DFT results

Within r2SCAN+rVV10, a-Al2O3–TiO2 (50.4 mol% Al2O3, 49.6 mol% TiO2) (remark: a learned potential made the glass) is found to have a mass per unit volume of 3.448 g cm⁻³, a Young's modulus of 141 GPa, a cation coordination number (mean) of 4.91, an average nearest-neighbor bond length of 1.857 angstrom and a formation energy E_f of -3.25 eV per atom.

Within DFT-r2SCAN, amorphous Ta71Si16Pt13 (remark: a learned potential made the glass) is found to have a mass per unit volume of 15.27 g cm⁻³, an average number of nearest neighbors per atom of 12.4, an average nearest-neighbor bond length of 2.904 angstrom and a formation energy E_f of -0.251 eV per atom.

a-B2O3–SiO2–ZrO2 (28.2 mol% B2O3, 53.8 mol% SiO2, 17.9 mol% ZrO2) was studied in r2SCAN+rVV10 (remark: a learned potential made the glass), where its mass per unit volume equals 2.563 g cm⁻³, its Young's modulus equals 47.4 GPa, its cation coordination number (mean) equals 3.77, its average nearest-neighbor bond length equals 1.613 angstrom and its formation energy E_f equals -2.87 eV per atom.

Within r2SCAN+rVV10, amorphous Ge29Sb22Se49 (remark: a learned potential made the glass) is found to have a mass per unit volume of 4.971 g cm⁻³, a Young's modulus of 24.8 GPa, an average number of nearest neighbors per atom of 2.85, an average nearest-neighbor bond length of 2.549 angstrom and a formation energy E_f of -0.115 eV per atom.

a-Si0.53Mg0.25La0.22O1.05N0.39 was studied in r2SCAN+rVV10 (remark: a learned potential made the glass), where its mass per unit volume equals 3.881 g cm⁻³, its Young's modulus equals 114 GPa, its cation coordination number (mean) equals 4.89, its average nearest-neighbor bond length equals 2.046 angstrom and its formation energy E_f equals -2.65 eV per atom.

Within r2SCAN+rVV10, a-In8Ga5Te87 (at.%) (remark: a learned potential made the glass) is found to have a mass per unit volume of 5.731 g cm⁻³, a Young's modulus of 21.5 GPa, an average number of nearest neighbors per atom of 2.62, an average nearest-neighbor bond length of 2.832 angstrom and a formation energy E_f of -0.0183 eV per atom.

Within r2SCAN+rVV10, a-ZrO2–HfO2–TeO2 (88 mol% ZrO2, 5 mol% HfO2, 7 mol% TeO2) (remark: a learned potential made the glass) is found to have a mass per unit volume of 5.719 g cm⁻³, a Young's modulus of 130 GPa, a cation coordination number (mean) of 6.36, an average nearest-neighbor bond length of 2.126 angstrom and a formation energy E_f of -3.48 eV per atom.

a-ZrO2–HfO2–TiO2 (52 mol% ZrO2, 28 mol% HfO2, 20 mol% TiO2) was studied in r2SCAN+rVV10 (remark: a learned potential made the glass), where its mass per unit volume equals 6.393 g cm⁻³, its Young's modulus equals 143 GPa, its cation coordination number (mean) equals 6.43, its average nearest-neighbor bond length equals 2.094 angstrom and its formation energy E_f equals -3.61 eV per atom.

Within a learned potential, a-La2O3–Al2O3–SiO2–TiO2 (44.6 mol% La2O3, 33.9 mol% Al2O3, 12.5 mol% SiO2, 8.9 mol% TiO2) is found to have a density (d) of 4.833 g cm⁻³, an atomic density (N) of 68.35 atoms/nm³ and a mean coordination number (CN) of cations of 5.656.

a-HfO2–MgO–La2O3 (87.2 mol% HfO2, 10.3 mol% MgO, 2.6 mol% La2O3) was studied in r2SCAN+rVV10 (remark: a learned potential made the glass), where its mass per unit volume equals 8.960 g cm⁻³, its Young's modulus equals 139 GPa, its cation coordination number (mean) equals 6.36, its average nearest-neighbor bond length equals 2.125 angstrom and its formation energy E_f equals -3.68 eV per atom.

a-Ta2O5–HfO2–SrO (42.9 mol% Ta2O5, 31.4 mol% HfO2, 25.7 mol% SrO) was studied in r2SCAN+rVV10 (remark: a learned potential made the glass), where its mass per unit volume equals 7.390 g cm⁻³, its Young's modulus equals 82.8 GPa, its cation coordination number (mean) equals 6.07, its average nearest-neighbor bond length equals 2.126 angstrom and its formation energy E_f equals -3.24 eV per atom.

Within r2SCAN+rVV10, a-Ge15Si12Sb27Se46 (at.%) (remark: a learned potential made the glass) is found to have a mass per unit volume of 4.640 g cm⁻³, a Young's modulus of 21.3 GPa, an average number of nearest neighbors per atom of 2.82, an average nearest-neighbor bond length of 2.528 angstrom and a formation energy E_f of -0.164 eV per atom.

a-La2O3–ZrO2 (66.7 mol% La2O3, 33.3 mol% ZrO2) was studied in r2SCAN+rVV10 (remark: a learned potential made the glass), where its mass per unit volume equals 6.129 g cm⁻³, its Young's modulus equals 90.0 GPa, its cation coordination number (mean) equals 6.48, its average nearest-neighbor bond length equals 2.402 angstrom and its formation energy E_f equals -3.69 eV per atom.

Within r2SCAN+rVV10, a-ZnO–Ga2O3 (84.4 mol% ZnO, 15.6 mol% Ga2O3) (remark: a learned potential made the glass) is found to have a mass per unit volume of 5.405 g cm⁻³, a Young's modulus of 93.8 GPa, a cation coordination number (mean) of 4.25, an average nearest-neighbor bond length of 1.959 angstrom and a formation energy E_f of -1.68 eV per atom.

Within r2SCAN+rVV10, a-Si0.61La0.23B0.11Al0.05O0.88N0.61 (remark: a learned potential made the glass) is found to have a mass per unit volume of 3.739 g cm⁻³, a Young's modulus of 99.6 GPa, a cation coordination number (mean) of 4.56, an average nearest-neighbor bond length of 1.983 angstrom and a formation energy E_f of -2.30 eV per atom.

Within DFT-r2SCAN, amorphous Fe40Ni31B17P12 alloy (at.%) (remark: a learned potential made the glass) is found to have a mass per unit volume of 7.367 g cm⁻³, an average number of nearest neighbors per atom of 11.7, an average nearest-neighbor bond length of 2.433 angstrom and a formation energy E_f of -0.129 eV per atom.

a-HfO2–Al2O3–TiO2 (44.3 mol% HfO2, 19.8 mol% Al2O3, 35.9 mol% TiO2) was studied in r2SCAN+rVV10 (remark: a learned potential made the glass), where its mass per unit volume equals 6.186 g cm⁻³, its Young's modulus equals 152 GPa, its cation coordination number (mean) equals 5.79, its average nearest-neighbor bond length equals 1.989 angstrom and its formation energy E_f equals -3.44 eV per atom.

Within r2SCAN+rVV10, a-HfO2–TiO2–La2O3 (51.3 mol% HfO2, 46.2 mol% TiO2, 2.6 mol% La2O3) (remark: a learned potential made the glass) is found to have a mass per unit volume of 6.875 g cm⁻³, a Young's modulus of 121 GPa, a cation coordination number (mean) of 6.10, an average nearest-neighbor bond length of 2.064 angstrom and a formation energy E_f of -3.54 eV per atom.

a-Hf0.5La0.39Si0.11O1.18N0.42 was studied in r2SCAN+rVV10 (remark: a learned potential made the glass), where its mass per unit volume equals 7.574 g cm⁻³, its Young's modulus equals 107 GPa, its cation coordination number (mean) equals 6.03, its average nearest-neighbor bond length equals 2.259 angstrom and its formation energy E_f equals -3.11 eV per atom.

Within DFT-r2SCAN, amorphous Fe68Si20B12 (remark: a learned potential made the glass) is found to have a mass per unit volume of 6.753 g cm⁻³, an average number of nearest neighbors per atom of 12.1, an average nearest-neighbor bond length of 2.499 angstrom and a formation energy E_f of -0.0605 eV per atom.

amorphous Si92Ti8 oxynitride with 39% N was studied in a learned potential, where its density (d) equals 2.669 g cm⁻³, its atomic density (N) equals 77.94 atoms/nm³ and its mean coordination number (CN) of cations equals 4.055.

a-In15Ge6Te74Se5 (at.%) was studied in r2SCAN+rVV10 (remark: a learned potential made the glass), where its mass per unit volume equals 5.650 g cm⁻³, its Young's modulus equals 21.8 GPa, its average number of nearest neighbors per atom equals 2.81, its average nearest-neighbor bond length equals 2.810 angstrom and its formation energy E_f equals -0.0761 eV per atom.

a-HfO2–SiO2–ZrO2 (78 mol% HfO2, 17 mol% SiO2, 5 mol% ZrO2) was studied in r2SCAN+rVV10 (remark: a learned potential made the glass), where its mass per unit volume equals 8.041 g cm⁻³, its Young's modulus equals 130 GPa, its cation coordination number (mean) equals 5.96, its average nearest-neighbor bond length equals 2.055 angstrom and its formation energy E_f equals -3.58 eV per atom.

Within r2SCAN+rVV10, a-SiO2–Li2O (86.4 mol% SiO2, 13.6 mol% Li2O) (remark: a learned potential made the glass) is found to have a mass per unit volume of 2.252 g cm⁻³, a Young's modulus of 58.6 GPa, a cation coordination number (mean) of 3.91, an average nearest-neighbor bond length of 1.704 angstrom and a formation energy E_f of -2.89 eV per atom.

a-Ge50Sb6Se44 (at.%) was studied in r2SCAN+rVV10 (remark: a learned potential made the glass), where its mass per unit volume equals 4.942 g cm⁻³, its Young's modulus equals 35.1 GPa, its average number of nearest neighbors per atom equals 3.07, its average nearest-neighbor bond length equals 2.509 angstrom and its formation energy E_f equals -0.0778 eV per atom.

Within r2SCAN+rVV10, a-Nb2O5–Ta2O5–La2O3 (56 mol% Nb2O5, 29 mol% Ta2O5, 15 mol% La2O3) (remark: a learned potential made the glass) is found to have a mass per unit volume of 5.558 g cm⁻³, a Young's modulus of 71.7 GPa, a cation coordination number (mean) of 5.88, an average nearest-neighbor bond length of 2.070 angstrom and a formation energy E_f of -3.04 eV per atom.

Within a learned potential, a-Si0.53Al0.28Y0.14Ti0.05O0.97N0.55 is found to have a density (d) of 3.217 g cm⁻³, an atomic density (N) of 80.66 atoms/nm³ and a mean coordination number (CN) of cations of 4.47.

Within r2SCAN+rVV10, amorphous Ti89Ge11 oxide (remark: a learned potential made the glass) is found to have a mass per unit volume of 3.952 g cm⁻³, a Young's modulus of 107 GPa, a cation coordination number (mean) of 5.43, an average nearest-neighbor bond length of 1.924 angstrom and a formation energy E_f of -3.11 eV per atom.

a-In2O3–SnO2–WO3–Ga2O3 (35 mol% In2O3, 35 mol% SnO2, 25.2 mol% WO3, 4.9 mol% Ga2O3) was studied in r2SCAN+rVV10 (remark: a learned potential made the glass), where its mass per unit volume equals 6.775 g cm⁻³, its Young's modulus equals 96.9 GPa, its cation coordination number (mean) equals 5.63, its average nearest-neighbor bond length equals 2.071 angstrom and its formation energy E_f equals -1.90 eV per atom.

Within r2SCAN+rVV10, amorphous Al93Hf7 oxide (remark: a learned potential made the glass) is found to have a mass per unit volume of 3.782 g cm⁻³, a Young's modulus of 158 GPa, a cation coordination number (mean) of 4.69, an average nearest-neighbor bond length of 1.839 angstrom and a formation energy E_f of -3.25 eV per atom.

amorphous Hf45Si36Mg13Al6 oxide was studied in r2SCAN+rVV10 (remark: a learned potential made the glass), where its mass per unit volume equals 5.909 g cm⁻³, its Young's modulus equals 118 GPa, its cation coordination number (mean) equals 5.15, its average nearest-neighbor bond length equals 1.943 angstrom and its formation energy E_f equals -3.32 eV per atom.

a-ZrO2–Ta2O5–TiO2–Al2O3 (59.9 mol% ZrO2, 11.4 mol% Ta2O5, 20.4 mol% TiO2, 8.4 mol% Al2O3) was studied in r2SCAN+rVV10 (remark: a learned potential made the glass), where its mass per unit volume equals 5.575 g cm⁻³, its Young's modulus equals 129 GPa, its cation coordination number (mean) equals 5.98, its average nearest-neighbor bond length equals 2.042 angstrom and its formation energy E_f equals -3.41 eV per atom.